We ran DFT (r2SCAN) on an O atom (of a hydroxyl; neighbours Ga at 1.86 Å (which has 4 O), Zn at 1.92 Å (4 O); H at 0.982 Å; 0.98 Å from the defect) at interstitial H (charge +1; as a hydroxyl; nearest metals Ga at 2.4 Å, Zn at 2.4 Å, In at 3.1 Å, Ga at 3.3 Å and Ga at 3.3 Å) in low-density amorphous structure of InGaZnO4 at 5.24 grams per cubic centimetre (remark: such values missed their lab check; a learned potential made the glass) and found that its ¹⁷O quadrupole coupling constant (C_Q) is 6.72 MHz and its ηQ is 0.77.